DFT results

Crystal & Symmetry & Case & Method & Remark & Result \\
\hline
Mg$_2$SbBr & R3m & - & SevenNet-0+D3(BJ) (machine-learned potential) & doubtful: it relaxed to a cell whose proportions differ from the given one's by over 8% & heat of formation -0.7 eV per atom \\
CrNbCSi & R3m & ε$_{biax}$ = -2.4% in the (0001) plane & r2SCAN & - & density of states within about 0.2 eV of the Fermi energy 0.423 states/eV per atom; mean Fermi velocity ⟨v$_F$⟩ 4.509 10⁵ m/s; DOS spin polarization near E$_F$ -5.32 %; largest local spin magnetic moment μ$_{spin}$ 2.027 Bohr magnetons \\
ZrTi$_3$Si$_2$Ge$_2$ & Pm & - & LAK & doubtful: it includes the strain energy of another functional's geometry & heat of formation -0.6 eV per atom \\
PtFe$_5$ & P$\bar{3}$m1 & - & PBEsol & - & cell volume per atom 12 Å^3/atom \\